First-principles data

compound; space group; method; DOS at E_F [per eV per atom]
tetragonal GaNi₁₄V; P4/mmm, No. 123; r2SCAN; 1.07
monoclinic In₂ZnIr₂; C2/c, No. 15; r2SCAN; 0.38
rhombohedral Ga₂Pd₄MgLa; R3̄m, No. 166; r2SCAN; 0.44
Y3RuCu2; P4/mmm; r2SCAN; 0.57
tetragonal Ti₈Si; I4/mmm, No. 139; r2SCAN; 1.28
rhombohedral NbTeSe; R3m, No. 160; r²SCAN+rVV10; 0.40
tetragonal AlRu₂Ge; P4/mmm, No. 123; r2SCAN; 0.42
cubic Ir₂MgSi; Fm3̄m, No. 225; r2SCAN; 0.20
ScMgPd2; P4/mmm; r2SCAN; 0.43
Mg14SnBi; Amm2; r2SCAN; 0.37
orthorhombic ordered NiGe₀.₅Si₀.₅; Pmn2₁, No. 31; r2SCAN; 0.27
Pt2Cu5; C2/m; r2SCAN; 0.31
TiNiP; P21/m; r2SCAN; 0.74
Sc2MgAl5; Amm2; r2SCAN; 0.32
orthorhombic In₃CuCa₂; Pmm2, No. 25; r2SCAN; 0.33
Na3OsBr8; C222; r²SCAN+rVV10; 0.40
orthorhombic Fe₃Ti; Cmcm, No. 63; r2SCAN; 0.62
tetragonal GaZn₂CoBa; P4/mmm, No. 123; r2SCAN; 0.28
Ti5CrRh4; P4/mmm; r2SCAN; 0.86
monoclinic In₃ZnSr₃; C2/m, No. 12; r2SCAN; 0.73
tetragonal ZnCo₅Hf₂B₂; P4/mbm, No. 127; r2SCAN; 0.22
triclinic Pu₃RbO₉; P1̄, No. 2; r²SCAN+U; 0.064
monoclinic Nb₂TiTe₂Se₄; Cm, No. 8; r²SCAN+rVV10; 0.38
tetragonal Au₃Mg₄Ge; P4/mmm, No. 123; r2SCAN; 0.28